Simulation summary

Formula & Symmetry & Method & ε$_{1}$ at 633 nm & ε$_{2}$ at 633 nm \\
\hline
trigonal As$_{2}$CoCr & P$\bar{3}$m1 & r²SCAN & 4.5 & 15 \\
Y3ScRu4 & P4/mmm & r²SCAN & 0.67 & 11 \\
trigonal AuBi$_{2}$Ni & P$\bar{3}$m1 & r²SCAN & -8.3 & 25 \\
Sr2Ga3Al5 & Ibam & r²SCAN & 8.2 & 32 \\
Zr3Pd7Si4 & C2/m & r²SCAN & 3.5 & 21 \\
tetragonal Au$_{3}$CuLa$_{2}$Zn$_{4}$ & P$\bar{4}$m2 & r²SCAN & -9.5 & 11 \\
orthorhombic Au$_{2}$Ba$_{8}$GaRh & Cmmm & r²SCAN & -6.7 & 11 \\
orthorhombic AuNTi$_{2}$ & Cmcm & r²SCAN & 1.1 & 21 \\
tetragonal Ni$_{9}$SnV$_{2}$ & P4/mmm & r²SCAN & -11 & 38 \\
hexagonal GaNbTi & P6$_{3}$/mmc & r²SCAN & 7.8 & 30 \\
rhombohedral Ba$_{3}$Rh$_{7}$Si$_{2}$ & R$\bar{3}$m & r²SCAN & -3.3 & 17 \\
tetragonal CuLa$_{2}$Pd$_{3}$Sn$_{4}$ & P$\bar{4}$m2 & r²SCAN & -4.1 & 15 \\
monoclinic NiSe$_{3}$Ta & P2$_{1}$/m & r2SCAN+rVV10 & 5.9 & 13 \\
hexagonal InMg$_{2}$Pt & P6$_{3}$/mmc & r²SCAN & 0.02 & 20 \\
Sc2ZnGa9 & P4/mmm & r²SCAN & -30 & 36 \\
orthorhombic BaCa$_{4}$Zn$_{2}$ & Cmmm & r²SCAN & -8.1 & 6.7 \\